DFT results

## gaseous Ru(CO)3(tBu-dad)⁻, doublet, anion of: tricarbonyl(1,4-di-tert-butyl-1,4-diazabutadiene)ruthenium
ωB97X-D3(BJ) results
smallest carbon–ruthenium–nitrogen angle: 91 °
θ_max(C–Ru–N): 178 °
N-Ru-N bond angle: 77 °